cubic K3Sb (space group Fm-3m), at 1 GPa by MACE-MPA-0 (machine-learned potential) (remark: without LO-TO splitting) => highest zone-center phonon frequency 136 cm-1